First-principles data

| formula | symmetry | system | theory | remark | result |
|---|---|---|---|---|---|
| perovskite SrTiO3 with 1 Bi for Sr and 1 Li for Sr in 4 formula units | - | lowest arrangement found, stress-free, space group Pm | HSE06 on r2SCAN+rVV10 geometries | not checked against measurements | theoretical band-gap energy 3.88 eV |
| Si-terminated fluorite NiSi2(111) with a flat, clean surface | - | as-cut d12 = 0.78 Å, second layer (Ni), 151 Å² surface cell | DFT-r2SCAN | - | outermost interlayer spacing change (+ expansion, − contraction) -9.3 % |
| Ni on the Ti site at the (011) twin boundary in C54 TiSi₂ | - | substituting on the most compressed Ti site, one solute atom per 1.13 nm², with a the shortest axis and c the longest | DFT-r2SCAN | not checked against measurements | segregation energy E_seg (zero: solute substituting in bulk TiSi₂, negative: bound) 0.08 eV |
| β-Si₃N₄(0001) (6.0 NH₂/nm², 6.0 NH/nm²) | - | O atom (in C5MoO5; bonded to C; 5.4 Å above the adsorbate-free surface's top heavy atom) of the adsorbed product of the step Mo(CO)6 → Mo(CO)5* + CO, adsorption density 0.67 nm⁻² | PBEsol ΔSCF on r2SCAN+rVV10 geometries | its lab check passed, but had no case like this; the product may have lower forms | oxygen 1s ionisation energy referred to the adsorbate-free surface's vacuum level after calibration against a single measured line 536.67 eV |
| HfZrO₄ (hafnium zirconate) | Pc | pair made of an O interstitial and a H interstitial, defect with net charge -3 in the polar orthorhombic polymorph, (001) planes occupied alternately by hafnium and zirconium | DFT-r2SCAN | such values missed their lab check, which had only other elements; the frozen core may make Hf's shifts 10 to 20% too large | Hf 4f XPS binding energy shift from the pristine host (initial-state approximation, one atom 2.6 Å away from the defect center) -0.69 eV; Hf 4f XPS binding energy shift from the pristine host (initial-state approximation, one atom 2.8 Å away from the defect center) -0.23 eV |
| gaseous tetrakis(trifluorophosphine)platinum (Pt(PF3)4) | - | Pt atom (bonded to 4 P), in the isolated-molecule limit | r2SCAN+rVV10 | - | platinum–phosphorus bond length 2.22 angstrom |
| elemental silicon-I | - | pair made of a H interstitial and a Fe interstitial, charge +1, spin 1, about Cs symmetry, nucleus: Fe with 9 Si at 2.30 to 2.83 Å, part of the defect and with the most spin | r2SCAN on HSE06 geometries | transition-metal guests' couplings missed their lab check; the orbital term is left out, and may be large | isotropic hyperfine constant a of iron-57 -11.2 MHz; anisotropic ⁵⁷Fe hyperfine coupling constant b (A∥ = a + 2b) -2.87 MHz |
| Hf in place of one Si atom 2.6 Å below the Si-terminated MnP-type RhSi(011) surface | - | axes b < a < c | rev-vdW-DF2 | - | Hf z-coordinate relative to the top atoms of the clean slab (positive towards vacuum) -2.23 angstrom; off-site relaxation distance of hafnium 0.35 angstrom; Hf–Rh nearest-neighbour distance 2.48 angstrom; Hf–Si nearest-neighbour distance 2.90 angstrom; AIM atomic charge q_Hf 1.60 e; maximum relaxation distance of any host atom 0.57 angstrom |